polar orthorhombic (Pca21) ZrO2 with Ti on 6.25% of the cation sites, (001) film at 0% biaxial strain, one quasi-random Zr30Ti2O64 cell, single domain, axis 1 the long one and 3 along the polarization as counted from fluorite by r2SCAN+rVV10 => clamped-ion piezoelectric constant e33 0.67 C/m², internal-strain part of the piezoelectric constant e33 -2.84 C/m², clamped-ion elastic constant C33 426 GPa
Pb-substituted polar orthorhombic Hf0.5Zr0.5O2 with Pb on 6.25% of cation sites and 3.12% of the O sites vacant to compensate it, stress-free, one quasi-random Hf15Zr15Pb2O62 cell, single domain, axis 1 the long one and 3 along the polarization as counted from fluorite by r2SCAN+rVV10 => clamped-ion piezoelectric constant e33 0.64 C/m², internal-strain part of the piezoelectric constant e33 -2.00 C/m², clamped-ion elastic constant C33 410 GPa
wurtzite AlN co-doped with Li (4.17% of cation sites) and P (4.17% of cation sites), stress-free, one quasi-random Al44Li2P2N48 cell, single domain by r2SCAN+rVV10 => clamped-ion piezoelectric constant e33 -0.42 C/m², internal-strain part of the piezoelectric constant e33 1.94 C/m², clamped-ion elastic constant C33 473 GPa
wurtzite Al0.67Sc0.33N containing 8.33 at.% gallium relative to total cations, (0001) film at +3% biaxial strain, one quasi-random Al28Sc16Ga4N48 cell, single domain by r2SCAN+rVV10 => clamped-ion piezoelectric constant e33 -0.31 C/m², internal-strain part of the piezoelectric constant e33 3.92 C/m², clamped-ion elastic constant C33 329 GPa